We ran r2SCAN on HSE06 geometries on Ca on Sn's site in rutile SnO2 [P42/mnm] (charge +1, spin 3/2, about Cs symmetry, nucleus: Sn with 6 O at 1.99 to 2.15 Å, 2.15 Å from the atom with the most spin) (remark: the ground state is unsure; the isotropic part lacks core polarization) and found that its isotropic ¹¹⁹Sn hyperfine coupling a is 50.2 MHz and its axial ¹¹⁹Sn hyperfine coupling b (A∥ = a + 2b) is 1.59 MHz.
When the Nb_Hf-Sn_Hf complex in baddeleyite-type HfO2 (charge 0, spin 1/2, about C1 symmetry, nucleus: Sn with 7 O at 2.03 to 2.36 Å, part of the defect, 3.4 Å from the atom with the most spin) is calculated with r2SCAN on HSE06 geometries (remark: the isotropic part lacks core polarization), the isotropic ¹¹⁹Sn hyperfine coupling a is -2160 MHz and the axial ¹¹⁹Sn hyperfine coupling b (A∥ = a + 2b) is -9.62 MHz.